Simulation summary

tetragonal Y4Ga2N (space group I4/mmm, No. 139) | r²SCAN | product of resistivity and electron mean free path along the least favourable axis 44.7 ×10⁻¹⁶ Ω m²
tetragonal Fe15GaAl4 (space group P4/mmm, No. 123) | r²SCAN | bulk modulus 171 GPa
tetragonal La2ScRh4P3 (space group P-4m2, No. 115) | r²SCAN | interband ε_2 averaged over 800–2500 nm 24
La2OSeF2 (space group P63/m) | r²SCAN | mean atoms-in-molecules (AIM) basin volume for La 18.9 Å^3 | mean atoms-in-molecules (AIM) basin volume for O 13.2 Å^3 | mean atoms-in-molecules (AIM) basin volume for Se 33.1 Å^3 | mean atoms-in-molecules (AIM) basin volume for F 13.7 Å^3